Ag2Ni3Sn2 in C2/m; MACE-MPA-0 (machine-learned potential); modulus of rigidity (Hill average) 21.72 GPa; VRH Young's modulus 59.31 GPa
HfTa2C3 in Immm; PET-OMat-S (machine-learned potential); modulus of rigidity (Hill average) 189.3 GPa; VRH Young's modulus 465.3 GPa; ν (Hill average) 0.229; longitudinal sound speed in the polycrystalline material 6.256 km/s; aggregate shear-wave velocity VS 3.710 km/s; Debye temperature from elastic constants 540.4 K
Co2InSb in P21; PET-OMat-S (machine-learned potential); modulus of rigidity (Hill average) 44.17 GPa; VRH Young's modulus 117.1 GPa; ν (Hill average) 0.326; longitudinal sound speed in the polycrystalline material 4.292 km/s; aggregate shear-wave velocity VS 2.182 km/s; Debye temperature from elastic constants 289.8 K
In2GaPAs2 in Imm2; PET-OMat-S (machine-learned potential); modulus of rigidity (Hill average) 30.34 GPa; VRH Young's modulus 76.84 GPa; highest zone-center phonon frequency of the computed cell 305.3 cm^-1; mixing enthalpy with respect to Imm2 Ga3PAs2 and Imm2 In3PAs2 16.32 meV per atom; ν (Hill average) 0.266; empirical-model Hv 4.581 GPa
Li3NbTe3S in R3m; PET-OMAD-S (machine-learned potential); modulus of rigidity (Hill average) 4.49 GPa; VRH Young's modulus 11.55 GPa; highest zone-center phonon frequency of the computed cell 454.0 cm^-1; mixing enthalpy with respect to P-43m Li3NbS4 and P-43m Li3NbTe4 -13.08 meV per atom; ν (Hill average) 0.286; longitudinal sound speed in the polycrystalline material 2.081 km/s
PdNi in P-6m2; MEAM (force field); modulus of rigidity (Hill average) 66.52 GPa; VRH Young's modulus 178.3 GPa; C11 294.2 GPa; C12 157.3 GPa; C13 115.4 GPa; C33 306.3 GPa
ScGa3O6 in R3; PBE; modulus of rigidity (Hill average) 78.23 GPa; VRH Young's modulus 205.8 GPa; C11 323.6 GPa; C12 155.7 GPa; C13 110.2 GPa; C33 284.3 GPa
Mn9Cu3C2N in P-3m1; PET-OMat-S (machine-learned potential); modulus of rigidity (Hill average) 38.77 GPa; VRH Young's modulus 99.35 GPa; highest zone-center phonon frequency of the computed cell 680.9 cm^-1; mixing enthalpy with respect to Pm-3m Mn3CuN and Pm-3m Mn3CuC -2.028 meV per atom
PbSi2Ge3 in Cm; PET-OMat-S (machine-learned potential); modulus of rigidity (Hill average) 31.86 GPa; VRH Young's modulus 79.55 GPa
PdPtSe2S2 in P-1; MACE-MPA-0 (machine-learned potential) (remark: doubtful: it relaxed to a cell whose proportions differ from the given one's by over 8%); modulus of rigidity (Hill average) 15.95 GPa; VRH Young's modulus 39.50 GPa; highest zone-center phonon frequency of the computed cell 342.8 cm^-1; mixing enthalpy with respect to P21/c PdSeS and P21/c PtSeS -2.626 meV per atom; ν (Hill average) 0.238; longitudinal sound speed in the polycrystalline material 2.811 km/s
BaSrZrTiO6 in Pmmm; PBEsol; modulus of rigidity (Hill average) 95.63 GPa; VRH Young's modulus 242.1 GPa; highest zone-center phonon frequency of the computed cell 782.5 cm^-1
ordered Sn0.25Ge0.75O2 in C2; MACE-MPA-0 (machine-learned potential); modulus of rigidity (Hill average) 20.82 GPa; VRH Young's modulus 44.18 GPa
Mg2CuAuF6 in Fm-3m; PET-MAD-S 1.6 (machine-learned potential); modulus of rigidity (Hill average) 38.85 GPa; VRH Young's modulus 102.7 GPa; highest zone-center phonon frequency of the computed cell 562.0 cm^-1; ν (Hill average) 0.322; longitudinal sound speed in the polycrystalline material 4.985 km/s; aggregate shear-wave velocity VS 2.557 km/s
Sc2ZnO4 spinel; rigid-ion Morse (force field); modulus of rigidity (Hill average) 75.79 GPa; VRH Young's modulus 197.6 GPa; C11 251.8 GPa; C12 125.4 GPa; C44 85.57 GPa; ν (Hill average) 0.303
ordered Cs0.25Rb0.75Au in Im-3m; PET-MAD-S 1.6 (machine-learned potential); modulus of rigidity (Hill average) 8.17 GPa; VRH Young's modulus 20.40 GPa; highest zone-center phonon frequency of the computed cell 85.10 cm^-1; mixing enthalpy with respect to Pm-3m CsAu and Pm-3m RbAu 5.215 meV per atom; ν (Hill average) 0.248; longitudinal sound speed in the polycrystalline material 1.871 km/s
In4ScAlAs2N4 in P3m1; PET-MAD-S 1.6 (machine-learned potential); modulus of rigidity (Hill average) 29.68 GPa; VRH Young's modulus 80.94 GPa; C11 128.7 GPa; C12 76.65 GPa; C13 77.81 GPa; C33 179.7 GPa
MgCd2ZnS4 in Amm2; MACE-MPA-0 (machine-learned potential); modulus of rigidity (Hill average) 16.14 GPa; VRH Young's modulus 43.70 GPa; highest zone-center phonon frequency of the computed cell 333.9 cm^-1; ν (Hill average) 0.354; longitudinal sound speed in the polycrystalline material 4.421 km/s; aggregate shear-wave velocity VS 2.104 km/s
NbNiAl2 in I-4m2; MACE-MPA-0 (machine-learned potential); modulus of rigidity (Hill average) 34.66 GPa; VRH Young's modulus 96.44 GPa; C11 186.2 GPa; C12 181.4 GPa; C13 104.7 GPa; C33 190.8 GPa
YGe2TaO8 in I-4; PBEsol; modulus of rigidity (Hill average) 85.17 GPa; VRH Young's modulus 225.6 GPa; C11 388.2 GPa; C12 170.3 GPa; C13 134.2 GPa; C33 296.5 GPa
ordered Ge0.1Si0.9 in R3m; GFN1-xTB (tight binding); modulus of rigidity (Hill average) 45.39 GPa; VRH Young's modulus 115.2 GPa; C11 150.7 GPa; C12 53.46 GPa
ordered InTe0.5Se0.5 in P4/mmm; MACE-MPA-0 (machine-learned potential); modulus of rigidity (Hill average) 15.70 GPa; VRH Young's modulus 41.66 GPa; mixing enthalpy with respect to Fm-3m InTe and Fm-3m InSe 21.90 meV per atom; ν (Hill average) 0.327; longitudinal sound speed in the polycrystalline material 3.122 km/s; aggregate shear-wave velocity VS 1.583 km/s
Li4Na3AgS4 in P-43m; SevenNet-0 (machine-learned potential); modulus of rigidity (Hill average) 12.03 GPa; VRH Young's modulus 32.63 GPa; highest zone-center phonon frequency of the computed cell 302.9 cm^-1; mixing enthalpy with respect to F-43m LiAgS and F-43m LiNaS -7.637 meV per atom
CsKPdBr4 in Pmmm; PBE; modulus of rigidity (Hill average) 4.67 GPa; VRH Young's modulus 11.97 GPa; highest zone-center phonon frequency of the computed cell 237.3 cm^-1; mixing enthalpy with respect to P4/mmm K2PdBr4 and P4/mmm Cs2PdBr4 4.469 meV per atom
SnGeSi6O16 in C2/m; rigid-ion Morse (force field); modulus of rigidity (Hill average) 137.7 GPa; VRH Young's modulus 357.2 GPa; highest zone-center phonon frequency of the computed cell 1005 cm^-1; mixing enthalpy with respect to C2/m GeSi3O8 and C2/m SnSi3O8 9.211 meV per atom